formula & case & functional & remark & result \\
\hline
Co(CO)₂(NO) + CH₄ → CoH(CH₃)(CO)₂(NO) (gas phase, oxidative addition) & - & PBE0-D3(BJ)//ωB97X-D3(BJ) & the same calculation in ωB97M-V missed its lab check on transition metals' reaction enthalpies; spin-contaminated; a species has a lower, rearranged form; the path may end in a higher isomer of the product & heat of reaction ΔH at 298 K 91.6 kJ mol⁻¹ \\
surface reaction BOC(CH₃)(CHC(CH₃)(O))(ads) → acac(ads) + B(ads) on Ir(211) & acac: acetylacetonate & harmonic transition-state theory on RPBE//rev-vdW-DF2 & - & log10 kf(200 °C) in s⁻¹ 2.4; log10 kf(300 °C) in s⁻¹ 4.3; log10 kf(400 °C) in s⁻¹ 5.7; common logarithm of the rate constant of the back reaction in s⁻¹ per site, at 300 °C and unit coverages 4.8 \\
cyclo-C(CH₂CH₃)CH₂CH₂CH₂CH adsorbed on Ru(101̄1) & - & RPBE//rev-vdW-DF2 & the same calculation in rev-vdW-DF2 missed its lab check & chemisorption or physisorption energy (negative if bound) 0.07 eV; E_f (vs. CH₄(g), H₂(g)) 6.86 eV \\
MoOI2 adsorbed on Si-terminated Mo5Si3(110) & - & optB88-vdW//rev-vdW-DF2 & the same calculation in rev-vdW-DF2 missed its lab check & chemisorption or physisorption energy (negative if bound) -4.67 eV; formation energy relative to Mo(s), HI(g), H₂O(g) and H₂(g) -4.02 eV \\
amorphous oxide of In and Zn in the atomic ratio 2:1 & O atom (bonded to 3 In at 2.06 to 2.15 Å), sample 1, generated by quenching, no defect introduced & r2SCAN with semicore states & such values missed their lab check; a learned potential made the glass & ¹⁷O quadrupolar coupling constant C_Q 4.97 MHz \\
amorphous In-Ga-Zn oxide (In:Ga:Zn = 5:1:3) & In atom (bonded to 5 O; 3.76 Å from the defect) at an O vacancy (charge +2; the missing O was bonded to 3 In and 1 Zn; nearest metals In at 2.3 Å, In at 2.7 Å, Zn at 2.7 Å, In at 2.8 Å and In at 3.4 Å) & DFT-r2SCAN & not checked against measurements; a learned potential made the glass; includes a lasting rearrangement of the glass; without the cell's charged background, about 0.2 eV higher per unit of positive charge; with the core hole its sign may differ & In 1s BE shift (initial state only) vs. mean In BE of the defect-free film 0.19 eV; initial-state In 1s core-level binding energy shift relative to the same atom in the defect-free structure -0.22 eV \\
F-terminated Si(111) with one F per top-layer Si atom & etch step (*Si)3SiF + H2O(g) + H2O(g) → (*Si)3Si(OH) + HF(g) + H2O(g) (H2O replacing F, with a second H2O as the proton's relay), surface area of 1.15 nm² per cell & transition-state theory on ωB97M-V//r2SCAN+rVV10 with a CCSD(T) cluster correction & r2SCAN+rVV10 missed its lab check on barriers; the products lie above the transition state & log10 k_ads→TS (s⁻¹) at 25 °C, adsorbed state as reactant 8.0; log10 k_ads→TS (s⁻¹) at 250 °C, adsorbed state as reactant 10.1; log10 k_ads→TS (s⁻¹) at 600 °C, adsorbed state as reactant 11.2 \\
(0001) LaF₃ & reaction La* + 3 F* + Hdmae(g) → La vacancy + LaF2(dmae)(g) + HF(g) (dmae = 2-dimethylaminoethoxide) at a top La atom (originally bonded to 9 F), surface area of 1.33 nm² per cell & rev-vdW-DF2//r2SCAN+rVV10 & r2SCAN+rVV10 missed its lab check on which materials etch & overall reaction energy, normalized per atom removed 5.35 eV \\